Computed values

| Crystal | System | Method | Remark | Result |
|---|---|---|---|---|
| gallium zinc oxide (amorphous, 1 Ga per 5 Zn) | Zn atom (bonded to 4 O at 1.96 to 2.05 Å), quenched structure 5, no defects | HSE06 on r²SCAN geometries | such values missed their lab check; a learned potential made the glass | quadrupole coupling C_Q of ⁶⁷Zn 19.5 MHz |
| amorphous Ga-Zn oxide (Ga:Zn = 2:1) | Zn atom (bonded to 4 O; 3.44 Å from the defect) at interstitial H (charge -1; as H on metal; nearest metals Zn at 1.7 Å, Ga at 1.7 Å, Ga at 2.8 Å, Ga at 3.0 Å and Ga at 3.4 Å) | HSE06 on r²SCAN geometries | such values missed their lab check; a learned potential made the glass; usually not the lowest form at this charge; the sign means little, as η is near 1 | quadrupole coupling C_Q of ⁶⁷Zn -18.2 MHz |
| amorphous In-Ga-Zn-O (In:Ga:Zn = 1:3:2) | Zn atom (with a share of the trapped electrons; neighbours O at 1.96, 2.02 and 2.10 Å; nearest metal Zn at 2.48 Å; 1.66 Å from the defect) at an O vacancy with one H 2.6 Å away (charge -1; as H on metal; the missing O was bonded to 1 Ga and 3 Zn; the metals nearest to the vacant site are Ga at 1.5 Å, Zn at 1.7 Å, Zn at 1.8 Å, Zn at 3.0 Å and Ga at 3.3 Å) | r2SCAN | such values missed their lab check; a learned potential made the glass; metals trap two of the electrons, and in HSE06 such forms are almost never as stable as charge +1; the sign means little, as η is near 1 | quadrupole coupling C_Q of ⁶⁷Zn 15.5 MHz; field-gradient asymmetry η 0.93 |
| amorphous In-Zn oxide (In:Zn = 1:5) | Zn atom (neighbours O at 1.95, 1.98 and 2.05 Å; H at 1.57 Å; nearest metal Zn at 2.63 Å; 1.57 Å from the defect) at an O vacancy with one H 2.2 Å away (charge -1; as H on metal; the missing O was bonded to 4 Zn; the metals nearest to the vacant site are Zn at 1.6 Å, Zn at 1.6 Å, Zn at 1.9 Å, Zn at 2.3 Å and Zn at 3.4 Å) | LAK on r²SCAN geometries | such values missed their lab check; a learned potential made the glass; it may ionize in a larger cell; metals trap two of the electrons, and in HSE06 such forms are almost never as stable as charge +1 | quadrupole coupling C_Q of ⁶⁷Zn 24.4 MHz; field-gradient asymmetry η 0.36 |
| amorphous Ga-Zn oxide (Ga:Zn = 1:2) | Zn atom (bonded to 4 O at 1.94 to 2.12 Å), defect-free, quenched sample 3 | HSE06 on r²SCAN geometries | such values missed their lab check; a learned potential made the glass | quadrupole coupling C_Q of ⁶⁷Zn 13.6 MHz |
| indium zinc oxide (amorphous, 1 In per 3 Zn) | Zn atom (bonded to 4 O; 2.40 Å from the defect) at interstitial H (charge +1; as a hydroxyl; nearest metals Zn at 2.3 Å, Zn at 2.4 Å, Zn at 2.5 Å, Zn at 2.8 Å and In at 3.3 Å) | LAK on r²SCAN geometries | such values missed their lab check; a learned potential made the glass; includes a lasting rearrangement of the glass | quadrupole coupling C_Q of ⁶⁷Zn -21.1 MHz |
| indium zinc oxide (amorphous, 1 In per 2 Zn) | Zn atom (bonded to 4 O; 3.94 Å from the defect) at an O vacancy holding one H (charge +1; as H on metal; the missing O was bonded to 2 In and 2 Zn; nearest metals Zn at 1.9 Å, In at 2.0 Å, Zn at 2.3 Å, In at 2.4 Å and Zn at 3.3 Å) | HSE06 on r²SCAN geometries | such values missed their lab check; a learned potential made the glass; the sign means little, as η is near 1 | quadrupole coupling C_Q of ⁶⁷Zn -11.8 MHz |
| indium zinc oxide (amorphous, 2 In per 1 Zn) | Zn atom (bonded to 4 O and 1 H; to 4 O without the defect; 1.74 Å from the defect) at an O vacancy holding one H (charge -1; as H on metal; the missing O was bonded to 2 In and 1 Zn; nearest metals In at 1.4 Å, In at 2.0 Å, Zn at 3.1 Å, Zn at 3.2 Å and In at 3.7 Å) | HSE06 on r²SCAN geometries | such values missed their lab check; a learned potential made the glass; metals trap two of the electrons, and in HSE06 such forms are almost never as stable as charge +1; includes a lasting rearrangement of the glass; the sign means little, as η is near 1 | quadrupole coupling C_Q of ⁶⁷Zn 14.6 MHz |
| amorphous In-Ga-Zn-O (In:Ga:Zn = 1:3:6) | Zn atom (bonded to 5 O at 1.94 to 2.22 Å), quenched structure 7, no defects | HSE06 on r²SCAN geometries | such values missed their lab check; a learned potential made the glass | quadrupole coupling C_Q of ⁶⁷Zn -17.0 MHz |
| amorphous In-Ga-Zn-O (In:Ga:Zn = 2:1:3) | Zn atom (bonded to 5 O; 2.41 Å from the defect) at interstitial H (charge +1; as a hydroxyl; nearest metals Zn at 2.2 Å, Zn at 2.4 Å, Zn at 2.4 Å, Zn at 2.5 Å and Zn at 3.2 Å) | LAK on r²SCAN geometries | such values missed their lab check; a learned potential made the glass; includes a lasting rearrangement of the glass | quadrupole coupling C_Q of ⁶⁷Zn -20.8 MHz |
| amorphous In-Ga-Zn-O (In:Ga:Zn = 5:1:6) | Zn atom (neighbours O at 1.99, 1.99, 2.12 and 2.41 Å; H at 1.69 Å; nearest metal In at 2.97 Å; 1.69 Å from the defect) at interstitial H (charge -1; as H on metal; nearest metals Zn at 1.7 Å, Zn at 1.9 Å, In at 2.3 Å, Zn at 2.5 Å and Zn at 3.1 Å) | LAK on r²SCAN geometries | such values missed their lab check; a learned potential made the glass; usually not the lowest form at this charge; includes a lasting rearrangement of the glass | quadrupole coupling C_Q of ⁶⁷Zn 22.5 MHz; field-gradient asymmetry η 0.81 |
| indium zinc oxide (amorphous, 5 In per 1 Zn) | Zn atom (bonded to 4 O; 3.98 Å from the defect) at interstitial H (charge -1; as a hydroxyl; nearest metals Zn at 2.2 Å, In at 2.4 Å, In at 2.5 Å, In at 2.7 Å and In at 3.1 Å) | r2SCAN | such values missed their lab check; a learned potential made the glass; the structure isn't a minimum in HSE06; it may ionize in a larger cell; metals trap two of the electrons, and in HSE06 such forms are almost never as stable as charge +1; includes a lasting rearrangement of the glass | quadrupole coupling C_Q of ⁶⁷Zn 18.2 MHz; field-gradient asymmetry η 0.36 |
| amorphous In-Ga-Zn-O (In:Ga:Zn = 1:1:4) | Zn atom (bonded to 4 O at 1.91 to 2.00 Å), quenched structure 5, no defects | r2SCAN | such values missed their lab check; a learned potential made the glass | quadrupole coupling C_Q of ⁶⁷Zn 20.5 MHz; field-gradient asymmetry η 0.75 |
| amorphous In-Ga-Zn-O (In:Ga:Zn = 1:1:2) | Zn atom (bonded to 4 O; 3.89 Å from the defect) at an O vacancy (charge 0; the missing O was bonded to 2 Ga and 1 Zn; nearest metals Ga at 1.5 Å, Ga at 1.7 Å, Zn at 2.0 Å, Zn at 3.5 Å and Ga at 3.6 Å) | r2SCAN | such values missed their lab check; a learned potential made the glass | quadrupole coupling C_Q of ⁶⁷Zn -14.0 MHz; field-gradient asymmetry η 0.08 |
| amorphous In-Ga-Zn-O (In:Ga:Zn = 3:1:2) | Zn atom (bonded to 3 O and 1 H; to 4 O without the defect; 1.88 Å from the defect) at an O vacancy holding one H (charge +1; as H on metal; the missing O was bonded to 1 In and 2 Zn; nearest metals Zn at 1.9 Å, Zn at 2.0 Å, In at 2.1 Å, In at 3.3 Å and Ga at 3.4 Å) | HSE06 on r²SCAN geometries | such values missed their lab check; a learned potential made the glass; the sign means little, as η is near 1 | quadrupole coupling C_Q of ⁶⁷Zn 20.9 MHz |
| gallium zinc oxide (amorphous, 1 Ga per 1 Zn) | Zn atom (with a share of the trapped electrons; neighbours O at 1.87, 2.13 and 2.18 Å; nearest metal Ga at 2.48 Å; 1.41 Å from the defect) at an O vacancy (charge 0; the missing O was bonded to 1 Ga and 2 Zn; nearest metals Zn at 1.4 Å, Ga at 1.7 Å, Zn at 1.9 Å, Ga at 3.1 Å and Ga at 3.4 Å) | LAK on r²SCAN geometries | such values missed their lab check; a learned potential made the glass | quadrupole coupling C_Q of ⁶⁷Zn -27.7 MHz; field-gradient asymmetry η 0.63 |
| indium zinc oxide (amorphous, 1 In per 1 Zn) | Zn atom (bonded to 4 O; 3.75 Å from the defect) at interstitial H (charge -1; as H on metal; nearest metals In at 1.8 Å, In at 2.7 Å, Zn at 2.9 Å, In at 2.9 Å and Zn at 3.5 Å) | HSE06 on r²SCAN geometries | such values missed their lab check; a learned potential made the glass; the structure isn't a minimum in HSE06; usually not the lowest form at this charge | quadrupole coupling C_Q of ⁶⁷Zn 24.3 MHz |
| amorphous Ga-Zn oxide (Ga:Zn = 5:1) | Zn atom (bonded to 5 O and 1 H; to 6 O without the defect; 2.17 Å from the defect) at interstitial H (charge -1; as H on metal; nearest metals Ga at 1.5 Å, Zn at 2.2 Å, Ga at 2.7 Å, Ga at 3.0 Å and Ga at 3.3 Å) | HSE06 on r²SCAN geometries | such values missed their lab check; a learned potential made the glass; usually not the lowest form at this charge; includes a lasting rearrangement of the glass; the sign means little, as η is near 1 | quadrupole coupling C_Q of ⁶⁷Zn -13.6 MHz |
| amorphous In-Ga-Zn-O (In:Ga:Zn = 3:2:1) | Zn atom (bonded to 5 O at 1.98 to 2.22 Å), quenched structure 6, no defects | HSE06 on r²SCAN geometries | such values missed their lab check; a learned potential made the glass | quadrupole coupling C_Q of ⁶⁷Zn -8.4 MHz |
| amorphous In-Ga-Zn oxide (In:Ga:Zn = 2:3:1) | Zn atom (bonded to 4 O at 1.94 to 2.12 Å), defect-free, quenched sample 6 | r2SCAN | such values missed their lab check; a learned potential made the glass | quadrupole coupling C_Q of ⁶⁷Zn 23.7 MHz; field-gradient asymmetry η 0.66 |
| amorphous In-Ga-Zn-O (In:Ga:Zn = 1:4:1) | Zn atom (bonded to 4 O; 2.86 Å from the defect) at interstitial H (charge -1; as H on metal; nearest metals Ga at 1.6 Å, Zn at 2.4 Å, Ga at 2.8 Å, Zn at 2.9 Å and Ga at 3.0 Å) | LAK on r²SCAN geometries | such values missed their lab check; a learned potential made the glass; usually not the lowest form at this charge | quadrupole coupling C_Q of ⁶⁷Zn 20.6 MHz |
| a-InGaZnO4 | Zn atom (bonded to 4 O; 3.98 Å from the defect) at an O vacancy with one H 2.3 Å away (charge +1; as H on metal; the missing O was bonded to 1 In, 1 Ga and 2 Zn; the metals nearest to the vacant site are Ga at 2.0 Å, Zn at 2.2 Å, Zn at 2.4 Å, In at 3.0 Å and Ga at 3.1 Å) | r2SCAN | such values missed their lab check; a learned potential made the glass | quadrupole coupling C_Q of ⁶⁷Zn 16.3 MHz; field-gradient asymmetry η 0.38 |